Simulation summary

Task: estimate the the study of doping limits (r2SCAN+rVV10, against HSE06's band edges) result for ScSnS2Br [Pnma].
Answer: n-type Fermi-level pinning position below the conduction band edge 0.61 eV

Q: What does the study of doping limits (r2SCAN, against HSE06's band edges) give for CuGa2AsSe2 [I-4m2]?
A: The n-type Fermi-level pinning position below the conduction band edge is 0.02 eV and the p-type Fermi level limit above E_v is -0.13 eV.

Q: What does the study of doping limits (r2SCAN, against HSE06's band edges) give for Zn3IO6 [R3]?
A: The n-type Fermi-level pinning position below the conduction band edge is 1.21 eV.

Q: What does the study of doping limits (r2SCAN, against HSE06's band edges) give for ordered Ta0.5Nb0.5O2 [C2/m]?
A: The n-type Fermi-level pinning position below the conduction band edge is 0.06 eV.

Q: What does the study of doping limits (r2SCAN+rVV10, against HSE06's band edges) give for SnGe2Si2 [I-4]?
A: The n-type Fermi-level pinning position below the conduction band edge is -0.41 eV and the p-type Fermi level limit above E_v is -1.35 eV.

Task: estimate the the study of doping limits (r2SCAN+rVV10, against HSE06's band edges) result for Cd2SnSiAs4 [I-4].
Answer: n-type Fermi-level pinning position below the conduction band edge -0.30 eV and p-type Fermi level limit above E_v 0.02 eV

Task: estimate the the study of doping limits (r2SCAN+rVV10, against HSE06's band edges) result for ordered CdTe0.5Se0.25S0.25 [I-4].
Answer: n-type Fermi-level pinning position below the conduction band edge -0.58 eV and p-type Fermi level limit above E_v -0.16 eV

Task: estimate the the study of doping limits (r2SCAN, against HSE06's band edges) result for In4Sn3O12 [P-1].
Answer: n-type Fermi-level pinning position below the conduction band edge -0.70 eV and p-type Fermi level limit above E_v 2.21 eV

Q: What does the study of doping limits (r2SCAN+rVV10, against HSE06's band edges) give for AlGeTe [R-3m]?
A: The n-type Fermi-level pinning position below the conduction band edge is 0.29 eV and the p-type Fermi level limit above E_v is -0.58 eV.

Q: What does the study of doping limits (r2SCAN+rVV10, against HSE06's band edges) give for Hf2ZrSe6 [P-31m]?
A: The n-type Fermi-level pinning position below the conduction band edge is -0.81 eV and the p-type Fermi level limit above E_v is -0.03 eV.

Task: estimate the the study of doping limits (r2SCAN+rVV10, against HSE06's band edges) result for CsLa2SbS2 [P-3m1].
Answer: n-type Fermi-level pinning position below the conduction band edge -0.62 eV

Task: estimate the the study of doping limits (r2SCAN, against HSE06's band edges) result for RuSi2 [Cmce].
Answer: n-type Fermi-level pinning position below the conduction band edge 0.13 eV and p-type Fermi level limit above E_v -0.69 eV

Q: What does the study of doping limits (r2SCAN+rVV10, against HSE06's band edges) give for Rb6PbBr8 [R-3]?
A: The n-type Fermi-level pinning position below the conduction band edge is 2.18 eV and the p-type Fermi level limit above E_v is 0.45 eV.

Q: What does the study of doping limits (r2SCAN, against HSE06's band edges) give for HfRu(CN)6 [Fm-3m]?
A: The n-type Fermi-level pinning position below the conduction band edge is 0.10 eV.

Task: estimate the the study of doping limits (r2SCAN, against HSE06's band edges) result for cubic LaAlO3.
Answer: n-type Fermi-level pinning position below the conduction band edge -0.16 eV and p-type Fermi level limit above E_v 0.96 eV

Q: What does the study of doping limits (r2SCAN+rVV10, against HSE06's band edges) give for As4P7 [C2/c]?
A: The n-type Fermi-level pinning position below the conduction band edge is 0.42 eV.

Task: estimate the the study of doping limits (r2SCAN+rVV10, against HSE06's band edges) result for ordered Ge0.25Si0.75 [P-3m1].
Answer: n-type Fermi-level pinning position below the conduction band edge -1.04 eV and p-type Fermi level limit above E_v -1.81 eV

Task: estimate the the study of doping limits (r2SCAN, against HSE06's band edges) result for Sr2Bi2O2Se3 [C2/m].
Answer: n-type Fermi-level pinning position below the conduction band edge 0.15 eV and p-type Fermi level limit above E_v -0.08 eV

Q: What does the study of doping limits (r2SCAN, against HSE06's band edges) give for GaAl3N4 [Cm]?
A: The n-type Fermi-level pinning position below the conduction band edge is -0.04 eV and the p-type Fermi level limit above E_v is 0.40 eV.

Task: estimate the the study of doping limits (r2SCAN, against HSE06's band edges) result for olivine-type Mg2GeSe4.
Answer: n-type Fermi-level pinning position below the conduction band edge 0.32 eV and p-type Fermi level limit above E_v 0.16 eV

Q: What does the study of doping limits (r2SCAN+rVV10, against HSE06's band edges) give for Ga12SbAs2P9 [I222]?
A: The n-type Fermi-level pinning position below the conduction band edge is 0.00 eV and the p-type Fermi level limit above E_v is -0.70 eV.

Q: What does the study of doping limits (r2SCAN, against HSE06's band edges) give for CuPS [Pbcn]?
A: The n-type Fermi-level pinning position below the conduction band edge is 0.47 eV.

Task: estimate the the study of doping limits (r2SCAN+rVV10, against HSE06's band edges) result for LiAlP2Se6 [P-31c].
Answer: n-type Fermi-level pinning position below the conduction band edge 0.96 eV

Q: What does the study of doping limits (r2SCAN, against HSE06's band edges) give for ordered GaAs0.75P0.25 [P-43m]?
A: The n-type Fermi-level pinning position below the conduction band edge is -0.14 eV and the p-type Fermi level limit above E_v is -0.78 eV.

Task: estimate the the study of doping limits (r2SCAN, against HSE06's band edges) result for chalcopyrite BeGeAs2.
Answer: n-type Fermi-level pinning position below the conduction band edge 0.14 eV, p-type Fermi level limit above E_v -0.46 eV and lower of the n-type and p-type doping limits -0.46 eV

Task: estimate the the study of doping limits (r2SCAN+rVV10, against HSE06's band edges) result for SnSe [Pnma].
Answer: n-type Fermi-level pinning position below the conduction band edge 0.16 eV

Q: What does the study of doping limits (r2SCAN, against HSE06's band edges) give for In2GaAlAs4 [P2221]?
A: The n-type Fermi-level pinning position below the conduction band edge is -0.67 eV and the p-type Fermi level limit above E_v is -0.43 eV.

Task: estimate the the study of doping limits (r2SCAN+rVV10, against HSE06's band edges) result for ordered LiCaSb0.75As0.25 [P-62m].
Answer: n-type Fermi-level pinning position below the conduction band edge -0.36 eV and p-type Fermi level limit above E_v -0.55 eV

Q: What does the study of doping limits (r2SCAN+rVV10, against HSE06's band edges) give for Bi2GeTe4 [R-3m]?
A: The n-type Fermi-level pinning position below the conduction band edge is 0.59 eV and the p-type Fermi level limit above E_v is 0.39 eV.

Q: What does the study of doping limits (r2SCAN, against HSE06's band edges) give for SrZnAsF [P4/nmm]?
A: The n-type Fermi-level pinning position below the conduction band edge is 0.26 eV.

Q: What does the study of doping limits (r2SCAN, against HSE06's band edges) give for KCuHfSe3 [P21/m]?
A: The n-type Fermi-level pinning position below the conduction band edge is 0.48 eV and the p-type Fermi level limit above E_v is -0.54 eV.

Q: What does the study of doping limits (r2SCAN+rVV10, against HSE06's band edges) give for BiAsSe3 [P21/c]?
A: The n-type Fermi-level pinning position below the conduction band edge is 0.27 eV.